| compound | system | method | result |
|---|---|---|---|
| product complex of the gas-phase ligand exchange SiH3N(CH3)2 + Ga(CH3)3 → SiH2(CH3)(N(CH3)2) + GaH(CH3)2 | spin multiplicity 1 | ωB97X-D3(BJ) | gallium–hydrogen distance for the bond that the reaction forms 1.60 angstrom; Mayer bond order of the Ga–H bond formed in the reaction 0.93 |
| gas-phase proton-transfer reaction GaH2(C2H5) + H2 → GaH3 + C2H6 | - | ωB97X-D3(BJ) | distance between the newly bonded Ga and H atoms in the first product 1.57 angstrom; MBO(Ga–H) for the new bond in the first product 0.96; Ga Hirshfeld charge (first product) 0.40 e; new H–C bond length in the second product 1.10 angstrom; Mayer bond order (MBO) of the newly formed H–C bond in the second product 0.98 |
| GaH(CH3)2 + SiH4 → GaH2(CH3) + SiH3CH3 (gas-phase ligand exchange) | - | ωB97X-D3(BJ) | distance between the newly bonded Ga and H atoms in the first product 1.57 angstrom; MBO(Ga–H) for the new bond in the first product 0.95; Ga Hirshfeld charge (first product) 0.43 e; new Si–C bond length in the second product 1.87 angstrom; Mayer bond order (MBO) of the newly formed Si–C bond in the second product 1.10; Hirshfeld partial charge q(Si) in the second product 0.31 e |